Within DFT (r2SCAN), KCaClBr2 in Cmcm is found to have a ΔHf of -2.4 eV per atom.
Cs2SF4Cl2 in I4/m was studied in DFT (PBEsol), where its ΔHf equals -1.8 eV per atom.
SrMg2Ag4 in I4/mmm was studied in vdW-DF2, where its ΔHf equals -0.3 eV per atom.
Within SCAN+rVV10, Sn6Si5Ge in Cm (remark: doubtful: it includes the strain energy of another functional's geometry) is found to have a ΔHf of 0.1 eV per atom.
BaLaAgO4 in I4mm was studied in hybrid DFT (HSE06), where its ΔHf equals -1.9 eV per atom.
Within DFT (PBEsol), MoNi2Al in P4/mmm is found to have a ΔHf of -0.3 eV per atom.
Within vdW-DF2, HfIrGa in F-43m is found to have a ΔHf of -0.7 eV per atom.
Li2BeSi in F-43m was studied in DFT (PBEsol), where its ΔHf equals -0.2 eV per atom.